DFT results

## Mo(N(CH3)2)4* → Mo(CH3NCH2)(N(CH3)2)3* + H* on Si-precovered Mo(110) (14.3 Si/nm²), cell cross-section 1.75 nm^2
RPBE//rev-vdW-DF2 results
Ea,app (from the gas-phase reactant): 0.69 eV